DFT-r2SCAN run on gadolinium boride (GdB₁₂) in Fm3̄m finished: electrons per atom (filled shells, Gd 5d) = 2.0, band centre from the Fermi level (filled shells, Gd 5d) = -4.63 eV, electrons per atom (filled shells, Gd 4f) = 7.1, band centre from the Fermi level (filled shells, Gd 4f) = -4.47 eV, electrons per atom (filled shells, B 2p) = 2.3, band centre from the Fermi level (filled shells, B 2p) = -4.96 eV
DFT-r2SCAN run on intermetallic Mn₂FePt₈ in C2/m finished: electrons per atom (filled shells, Mn 3d) = 5.5, band centre from the Fermi level (filled shells, Mn 3d) = -3.12 eV, electrons per atom (filled shells, Fe 3d) = 6.4, band centre from the Fermi level (filled shells, Fe 3d) = -3.94 eV, electrons per atom (filled shells, Pt 5d) = 9.0, band centre from the Fermi level (filled shells, Pt 5d) = -3.50 eV
DFT-r2SCAN run on Ni₈Ge₂Si in Immm finished: electrons per atom (filled shells, Si 3p) = 3.1, band centre from the Fermi level (filled shells, Si 3p) = -4.92 eV
DFT-r2SCAN run on yttrium manganese sulfide (Y₃Mn₃S₈) in R3̄m finished: electrons per atom (filled shells, Y 4d) = 1.8, electrons per atom (filled shells, Mn 3d) = 5.2, band centre from the Fermi level (filled shells, Mn 3d) = -3.10 eV, electrons per atom (filled shells, S 3p) = 4.9, band centre from the Fermi level (filled shells, S 3p) = -2.61 eV
DFT-r2SCAN run on intermetallic AgZn₄Ga in C2/c finished: electrons per atom (filled shells, Ag 4d) = 9.8, band centre from the Fermi level (filled shells, Ag 4d) = -5.58 eV, electrons per atom (filled shells, Zn 3d) = 10, band centre from the Fermi level (filled shells, Zn 3d) = -7.83 eV, electrons per atom (filled shells, Ga 4s) = 1.6, band centre from the Fermi level (filled shells, Ga 4s) = -6.65 eV
DFT-r2SCAN run on yttrium platinum silver germanide (Y₂Pt₃AgGe₄) in P4̄m2 finished: electrons per atom (filled shells, Y 4d) = 2.1, band centre from the Fermi level (filled shells, Y 4d) = -2.61 eV, electrons per atom (filled shells, Pt 5d) = 9.0, band centre from the Fermi level (filled shells, Pt 5d) = -4.12 eV, electrons per atom (filled shells, Ag 4d) = 9.7, band centre from the Fermi level (filled shells, Ag 4d) = -5.55 eV
DFT-r2SCAN run on vanadium zinc germanide (V₁₂ZnGe₃) in Pmmm finished: electrons per atom (filled shells, V 3d) = 4.0, band centre from the Fermi level (filled shells, V 3d) = -1.55 eV, electrons per atom (filled shells, Zn 3d) = 9.9, band centre from the Fermi level (filled shells, Zn 3d) = -7.27 eV, electrons per atom (filled shells, Ge 4s) = 1.3, band centre from the Fermi level (filled shells, Ge 4s) = -9.68 eV
DFT-r2SCAN run on intermetallic Y₂Pt₄In₃Sn in P4̄m2 finished: electrons per atom (filled shells, In 5p) = 2.3, band centre from the Fermi level (filled shells, In 5p) = -3.37 eV, electrons per atom (filled shells, Sn 5s) = 1.3, band centre from the Fermi level (filled shells, Sn 5s) = -8.14 eV, electrons per atom (filled shells, Sn 5p) = 2.8, band centre from the Fermi level (filled shells, Sn 5p) = -3.79 eV
DFT-r2SCAN run on intermetallic Er₃Ni₆Al₂ in Im3̄m finished: electrons per atom (filled shells, Er 5d) = 2.3, band centre from the Fermi level (filled shells, Er 5d) = -2.50 eV, electrons per atom (filled shells, Ni 3d) = 8.9, band centre from the Fermi level (filled shells, Ni 3d) = -2.07 eV, electrons per atom (filled shells, Al 3p) = 2.4, band centre from the Fermi level (filled shells, Al 3p) = -3.27 eV
DFT-r2SCAN run on Mg2Pd3P2 in C2/m finished: electrons per atom (filled shells, Pd 4d) = 9.3, band centre from the Fermi level (filled shells, Pd 4d) = -3.66 eV, electrons per atom (filled shells, P 3p) = 4.0, band centre from the Fermi level (filled shells, P 3p) = -4.23 eV
r²SCAN+rVV10 run on SrSe3 in Pc finished: electrons per atom (filled shells, Se 4p) = 4.5, band centre from the valence band top (filled shells, Se 4p) = -2.96 eV
DFT-r2SCAN run on Ce₄TiO₄Se₄ in C2/m finished: electrons per atom (filled shells, Ce 5d) = 1.3, band centre from the Fermi level (filled shells, Ce 5d) = -4.34 eV, electrons per atom (filled shells, Ce 4f) = 1.2, band centre from the Fermi level (filled shells, Ce 4f) = -0.59 eV, electrons per atom (filled shells, Ti 3d) = 2.3, band centre from the Fermi level (filled shells, Ti 3d) = -3.69 eV
DFT-r2SCAN run on titanium niobium boride (TiNb₄B₆) in Cmmm finished: electrons per atom (filled shells, Ti 3d) = 2.8, band centre from the Fermi level (filled shells, Ti 3d) = -3.06 eV, electrons per atom (filled shells, Nb 4d) = 4.1, band centre from the Fermi level (filled shells, Nb 4d) = -3.14 eV, electrons per atom (filled shells, B 2p) = 2.5, band centre from the Fermi level (filled shells, B 2p) = -4.65 eV
r²SCAN+U run on MnGeO₃ ilmenite finished: electrons per atom (filled shells, Mn 3d) = 5.2, band centre from the valence band top (filled shells, Mn 3d) = -2.31 eV, electrons per atom (filled shells, Ge 4s) = 0.6, band centre from the valence band top (filled shells, Ge 4s) = -8.59 eV, electrons per atom (filled shells, Ge 4p) = 0.9, band centre from the valence band top (filled shells, Ge 4p) = -5.60 eV
r²SCAN+rVV10 run on thallium scandium tin sulfide (Tl₂Sc₂SnS₆) in C2/m finished: electrons per atom (filled shells, Tl 6s) = 1.9, band centre from the valence band top (filled shells, Tl 6s) = -4.40 eV, electrons per atom (filled shells, Tl 6p) = 0.9, electrons per atom (filled shells, Sc 3d) = 1.6, electrons per atom (filled shells, Sn 5s) = 1.1, band centre from the valence band top (filled shells, Sn 5s) = -8.39 eV
DFT-r2SCAN run on intermetallic NbVW₂ in Immm finished: electrons per atom (filled shells, Nb 4d) = 4.3, band centre from the Fermi level (filled shells, Nb 4d) = -2.07 eV, electrons per atom (filled shells, V 3d) = 3.9, band centre from the Fermi level (filled shells, V 3d) = -1.38 eV, electrons per atom (filled shells, W 5d) = 5.0, band centre from the Fermi level (filled shells, W 5d) = -2.31 eV